Computed values

Sr4Au4BiSb3 (space group #215) | SG4 | volume: 28 Å³ per atom
RbLiZnO2 (space group #156) | MACE-MPA-0 (machine-learned potential) | shear modulus (Hill average): 36.75 GPa | Young's modulus (Hill average): 93.03 GPa | elastic constant C11: 115.9 GPa | elastic constant C12: 41.74 GPa | elastic constant C13: 34.10 GPa | elastic constant C33: 145.0 GPa
bixbyite In2O3 (space group #206) | HSE | calculated smallest direct gap: 2.601 eV; vs experiment: optical gap 3.71 eV (bixbyite)
CsNaMg2Bi2 (space group #99) | r²SCAN | calculated smallest direct gap: 0.688 eV
Ti2HfC3 (space group #71) | GGA-PBEsol | lowest optical phonon at the zone centre (negative if imaginary): 215.6 cm⁻¹ | electron-phonon coupling constant λ: 0.209 | electrons' mean free path at 300 K: 18.56 nm
AgMnInS3 (space group #1), -1% biaxial strain in the (001) plane | SevenNet-l3i5 (machine-learned potential) | highest zone-centre vibration of the computed cell: 309.9 cm⁻¹ | energy relative to the unstrained cell: 1.135 meV/atom | mean in-plane stress, positive in tension: -0.756 GPa
WPd3 (space group #139) | EAM (force field) | volume: 16 Å³ per atom
V2ZrN (space group #65) | MACE-MPA-0 (machine-learned potential) | formation energy: -0.7 eV per atom
RbKMgCl4 (space group #107) | GGA-PBEsol (remark: without LO-TO splitting) | highest zone-center phonon: 294 cm⁻¹
LuScO3 (space group #11) | HSE | calculated smallest direct gap: 5.793 eV
SrCdO2 (space group #166) | mTASK | calculated smallest direct gap: 3.832 eV
BaMgBiH (space group #129) | LDA | calculated smallest direct gap: 0.986 eV
YRu2RhB2 (space group #65) | GGA-PBEsol | bulk modulus: 237 GPa
In2SiBi2 (space group #12) | mBEEF (remark: doubtful) | density of states within about 0.2 eV of the Fermi level: 0.478 states/eV per atom
In2Al5P3Sb4 (space group R3m) | SevenNet-0 (machine-learned potential) | lowest optical phonon at the zone centre (negative if imaginary): 22.00 cm⁻¹
Ta2Si3C5 (space group #156), -2.25% uniaxial strain along [0001] | r²SCAN | lattice constant a: 3.200 Å | lattice constant c: 13.24 Å | density: 7.161 g/cm³ | mean distance to the nearest neighbour: 1.924 Å | shortest distance from Si to its first shell of neighbours: 1.871 Å | longest distance from Si to its first shell of neighbours: 1.943 Å
tetragonal FeSi2, -0.8% biaxial strain in the (001) plane | rev-vdW-DF2 | calculated band gap: 0.0 eV; vs experiment: unstrained FeSi2 (orthorhombic β, Cmce): band gap 0.85 eV (298 K, direct)
GaAl2PAs2 (space group #156), at 1 GPa | DD-r2SCANH | calculated band gap: 2.1 eV
SrCuO6I (space group #149) | HISS | calculated band gap: 3.5 eV
Zr3Sc3Ru2Pd4 (space group #139), +1.6% biaxial strain in the (110) plane, other dimensions held | HSE | density of states within about 0.4 eV of the Fermi level: 0.497 states/eV per atom | energy relative to the unstrained cell: 9.458 meV/atom | mean in-plane stress, positive in tension: 5.063 GPa
NbAgCo3Ni (space group R3m) | vdW-DF-cx | magnetic moment: 0.4 μB per atom
TiVSi (space group #129), -2% uniaxial strain along [100] | r²SCAN (remark: without LO-TO splitting) | highest zone-center phonon: 413 cm⁻¹
Sn5Ge4Si3 (space group #156) | SCAN+rVV10 | formation energy: 0.2 eV per atom
YZrN2 (space group P4/mmm) | r²SCAN | phonon-limited resistivity at 300 K: 19 μΩ cm